compound & space group & system & theory & remark & result \\
\hline
TMS-functionalized α-cristobalite SiO2(101) with 2.4 O-TMS and 2.4 OH per nm² & - & C atom (in CH2O2; bonded to H and 2 O, and to C of the surface) of reacted HCOOH (turned into C2H5O2 (with CH3 from the slab, on Si)), coverage 0.61 per nm² & r²SCAN+rVV10 & one of several forms of this termination; other products may be lower & bond length C-H 1.10 Å; shortest bond length C-O 1.40 Å; longest bond length C-O 1.44 Å; bond length C-C (to the surface) 1.51 Å; height above the adsorbate-free surface's top heavy atom -0.7 Å \\
gaseous GeCl3(SMe) & - & name: trichloro(methanethiolato)germane & ωB97M-V//ωB97X-D3(BJ) & not checked against measurements & vertical ionization energy 9.83 eV; adiabatic ionization energy 9.39 eV; vertical electron affinity 0.26 eV; adiabatic electron affinity 1.61 eV; anion vertical detachment energy 3.29 eV \\
Ta4N5 & I4/m & Co migration by the interstitial mechanism & PBEsol on r²SCAN geometries & not checked against measurements; a lower path may be missing & migration barrier (in all three dimensions) 4.50 eV; solution energy at the highest saddle (against bulk Co) 6.63 eV \\
hydroxylated m-ZrO2(-111) slab carrying 4.5 bridging OH per nm² & - & reaction O-H* + Hf(NMe2)4 → O-Hf(NMe2)3* + HNMe2 (Hf(NMe2)4 = tetrakis(dimethylamido)hafnium) at a full inhibitor layer of butanethiol (bound by BuSH + OH* → C4H9S* + H2O; 3.0 per nm²), less one molecule per cell,, 1.33 nm² cell, gas at 10 Pa & transition-state theory on optB88-vdW//r²SCAN+rVV10 & not checked against measurements; an unconfirmed saddle; the separated products may be too high; with estimated vibrations & log10 of the net rate per site in s⁻¹, ignoring competing reactions (150 °C) 0.5; log10 of the net rate per site in s⁻¹, ignoring competing reactions (250 °C) -1.2; log10 of the net rate per site in s⁻¹, ignoring competing reactions (350 °C) -2.3 \\
water attack that cleaves the Sn–N bond of the oxidized tin nitride surface model Sn(OH)3-NHSn(OH)3 in an aqueous medium & - & 3 further explicit waters, in pure water, hydrolysis & PBE0-D3(BJ)/SMD//B3LYP-D4 & this method missed its lab check; the change with temperature is unreliable; the metal has fewer neighbors than in many solids, so may react far more easily than its film; the metal may hold too few waters; ωB97M-V's barriers on metals are below measured ones; forms with a further bridge, which can be much lower, were left out & log10 of the Eyring rate per bond in s⁻¹ (80 °C, in pure water) 5.3; log10 of the Eyring rate per bond in s⁻¹ (160 °C, in pure water) 6.8 \\
a-InGaZnO4 cooled at a rate of 3 × 10¹² K/s & - & O atom (bonded to 1 Ga and 3 Zn; 3.48 Å from the defect) at an O vacancy holding one H (charge +1; as H on metal; the missing O was bonded to 3 In and 1 Zn; nearest metals Zn at 2.0 Å, In at 2.0 Å, In at 2.7 Å, In at 3.1 Å and Ga at 3.3 Å) & LAK on r²SCAN geometries & such values missed their lab check; a learned potential made the glass & quadrupole coupling C_Q of ¹⁷O 3.08 MHz \\
Si-terminated bare CoSi2(111) surface (outermost trilayer Si-Co-Si) & - & N atom (bonded to 3 C, and to Si of the surface) of intact adsorbed NMe3, coverage 0.91 per nm² & RPBE ΔSCF on r²SCAN+rVV10 geometries & its lab check passed, but had no case like this & core-level N 1s binding energy (from the Fermi level, calibrated to one measured line) 400.64 eV \\
the sublimation In(C4H7)3(s) → In(C4H7)3(g) (C4H7 has SMILES C=C([CH2-])C) & - & chain structure, space group P21/c, 4 formula units per primitive cell & PBE0-D4//rev-vdW-DF2 & the same calculation in rev-vdW-DF2 missed its lab check on differences between like compounds & static sublimation energy (no vibrations) 140.4 kJ/mol; sublimation enthalpy at 298 K (estimated as the static energy minus 2RT) 135.4 kJ/mol; D4 dispersion part of the static sublimation energy 96.1 kJ/mol \\